C15H10BrClO2S [P-1] | r2SCAN+rVV10 | hole effective mass at 6° from the a axis 8.9 m_0 | effective mass of holes at 7° to the ac-plane normal 18 m_0
FER-type zeolite silicon(IV) oxide [Immm] | r2SCAN meta-GGA | m*_h,b 2.5 m_0 | a-axis hole mass m_h,a 3.4 m_0 | hole effective mass along the c axis 38 m_0
C2H8N2O3 [Pna2_1] | r2SCAN+rVV10 | m*_h,b 36 m_0 | a-axis hole mass m_h,a 49 m_0
K3Sc2InO6 [C2/m] | r2SCAN meta-GGA | hole effective mass at 2° from the a axis 2.9 m_0 | m*_h,b 3.2 m_0 | effective hole mass along a direction tilted 2° from the normal to the a–b plane 9.0 m_0